First-principles data

At the rev-vdW-DF2 level, the band of the bend of OH bonded to Si (mixed with the Si-O stretch of OH bonded to Si; one mode per cell) at the reacting site after the step O-HfCl3* + H2Se → O-HfCl2(SeH)* + HCl (earlier: HfCl4 binds at O-H and loses Cl as HCl) on hydroxylated (101) face of α-cristobalite SiO₂ with 4.9 OH nm⁻² present as single silanols (1.6 nm² supercell) (remark: not checked against measurements; the product may have lower forms) shows an out-of-plane IR intensity per cell of 68 km/mol.